Simulation summary

Ti$_2$W$_7$N$_{10}$ [Pm] / r2SCAN / formation energy: -0.73 eV/atom
ReOs$_3$Ir$_3$ [P6$_3$/m] / r2SCAN / formation energy: -0.10 eV/atom
zinc-blende GaAs [F-43m] / r2SCAN for the defects, against the other code's G0W0 band edges / E$_{CBM}$(G0W0) − E$_F$ at the n-type doping limit: -0.66 eV
(001)-oriented NaBeN surface [I4$_1$/acd] / r2SCAN / surface energy per unit area: 0.35 J/m^2
Mn$_4$AlB$_5$ [Cmcm] / r2SCAN / highest magnetic moment on any atom: 2.35 Bohr magnetons / magnetisation μ$_{0M}$: 1.15 T / absolute spin polarisation at the Fermi level: 13 % / ferromagnetic stabilization energy relative to the lowest competing magnetic order: 5 meV per magnetic atom
Mg6Cd6PbSn11P24 [C2] / HSEsol / formation energy: -0.24 eV/atom
(102)-oriented In$_3$AlAs$_4$ surface [I$\bar{4}$2m] / r2SCAN / surface energy per unit area: 0.64 J/m^2
ZnAlON [P4$_1$] / r2SCAN / formation energy: -1.67 eV/atom
SiC [Cmc21] / r2SCAN / energy separation to the next conduction band at the CBM: 0.55 eV / minimum splitting between the top two valence bands near the VBM: 0.04 eV / minimum eigenvalue of the hole effective-mass tensor: 0.36 mₑ / hole effective mass in the heaviest direction: 2.05 mₑ / splitting between the spin-up and spin-down valence band maxima: 0.00 eV / VB1–VB2 splitting at the VBM: 0.11 eV [measured: SiC (phase not stated): hole mass 1 m_e (mean value)]
LaSiTe$_3$ [R$\bar{3}$] / DD-RSH-CAM with spin-orbit coupling / calculated E$_{gap}$: 1.65 eV
K$_2$Ag$_2$PdTe$_3$ [P$\bar{4}$m2] / r2SCAN / shear modulus: 9 GPa / modulus of elasticity: 24 GPa
CuGa15As15At [Cm], (110) surface / r2SCAN / surface energy per unit area: 0.49 J/m^2
Ni2SiP [Pbca] / r2SCAN / shear modulus: 77 GPa / modulus of elasticity: 201 GPa
Gd$_7$AlNbV$_7$O$_{32}$ [Cm] / HSE06 (remark: the magnetic order is undecided) / total magnetic moment per atom: 0.15 μ_B/atom
Mn$_5$FeCr$_6$N$_{12}$ [P4/mmm] / r2SCAN / formation energy: -0.66 eV/atom
TlNbF$_6$ [R$\bar{3}$] / r2SCAN+rVV10 / STH binding energy: 0.95 eV / self-trapped hole (STH) level above E$_v$: 2.55 eV